DFT results

surface reaction O2(ad) → 2 O(ad) on Rh(111) with coadsorbed acetylacetonate (acac) at 1.9 nm⁻², 1.57 nm² cell, acac: acetylacetonate
functional: rev-vdW-DF2
remark: this method missed its lab check on clean surfaces' barriers; any barrier to entering the layer is left out
transition-state energy referenced to the vapour-phase reactant: -1.72 eV